Simulation summary

Ca4ScAsS4 in I4/mmm, #139; hybrid DFT (HSE06); computed smallest direct gap 0.65 eV